r2SCAN+U+rVV10 run on Cl4HV in C2/c, monoclinic finished: electron effective mass at 20° from [10−1] = 5.1 m_e, electron effective mass at 14° from [101] = 37 m_e
r2SCAN+U run on F7Fr2KMn2 in I4/mmm, tetragonal finished: electron eff. mass (ab plane) = 0.41 m_e, electron effective mass along the c axis = 0.49 m_e
r2SCAN+rVV10 run on KGdMnTe3 in Cmcm finished: electron effective mass along the c axis = 2.9 m_e, effective mass of electrons along the crystallographic a axis = 3.2 m_e, b-axis electron effective mass = 11 m_e
r2SCAN+rVV10 run on C19H14N4OS in P-1, triclinic finished: me* at 2° from b = 2.3 m_e, electron m* at 6° relative to the a–b plane normal = 26 m_e
r2SCAN+rVV10 run on Cs3NpSe8Y3 in R-3m, rhombohedral finished: electron eff. mass (ab plane) = 2.5 m_e
r²SCAN run on Ga2LiO6Sb in C2/c, monoclinic finished: electron effective mass at 8° from [10−1] = 0.31 m_e, electron effective mass at 25° from [101] = 0.35 m_e, b-axis electron effective mass = 0.38 m_e
r2SCAN+rVV10 run on C14H14Cl2N4Pb in P2/c finished: b-axis electron effective mass = 6.5 m_e, effective mass of electrons at an angle of 11° to the crystallographic a axis = 48 m_e
r2SCAN+rVV10 run on C2H8CaN8O6 in C2/c, monoclinic finished: effective mass of electrons at an angle of 8° to the crystallographic a axis = 16 m_e, b-axis electron effective mass = 17 m_e, electron m* at 8° relative to the a–b plane normal = 41 m_e
r²SCAN run on Dy4S12Si3 in P2_1/c, monoclinic finished: b-axis electron effective mass = 1.8 m_e, electron effective mass at 7° from the normal to the bc plane = 3.0 m_e, conduction-band effective mass at 7° from the c axis = 3.8 m_e
r2SCAN+rVV10 run on As2CdCs2K2 in R-3m, rhombohedral finished: electron eff. mass (ab plane) = 0.29 m_e, electron effective mass along the c axis = 0.33 m_e
r²SCAN run on Na2AgRuF8 in Cmmm finished: electron effective mass along the c axis = 0.51 m_e, effective mass of electrons along the crystallographic a axis = 32 m_e
r²SCAN run on Cd3O6S in P-1, triclinic finished: electron effective mass at 19° from [10−1] = 0.34 m_e, electron effective mass at 17° from [1−11] = 0.36 m_e, electron effective mass at 10° from [110] = 0.37 m_e
r²SCAN run on BrGdMoO4 in P-1, triclinic finished: electron effective mass at 13° from [101] = 1.3 m_e, electron effective mass at 11° from [110] = 2.1 m_e, electron effective mass at 19° from [1−10] = 2.3 m_e
r2SCAN+rVV10 run on C7H4AgBrO3 in P2_1/c, monoclinic finished: effective mass of electrons along the crystallographic a axis = 2.1 m_e, b-axis electron effective mass = 6.1 m_e
r²SCAN run on CaAlAsO in P63mc finished: electron eff. mass (ab plane) = 0.24 m_e, electron effective mass along the c axis = 1.4 m_e
r2SCAN+rVV10 run on Br6CsRbTi in P312, trigonal finished: electron eff. mass (ab plane) = 36 m_e, electron effective mass along the c axis = 4.3 m_e